First-principles data

crystal & space group & case & theory & remark & HOMO position above bulk E_v, both cores considered, bulk bandgap 0.78 eV [eV] & lowest unoccupied state above the bulk valence band maximum, over both dislocation cores, for a bulk band gap of 0.78 eV [eV] \\
\hline
GaSb & F-43m & 90° Shockley partial, Burgers vector 1/6⟨112⟩, line along ⟨110⟩, glide plane (111), core structure: glide set, with the single-period reconstruction, dipole array with cores 21 Å apart & HSE06 on r²SCAN geometries & this method missed its lab check; the cell has little or no gap, so it may not be converged; an electronic state is unsure & 0.04 & 0.09 \\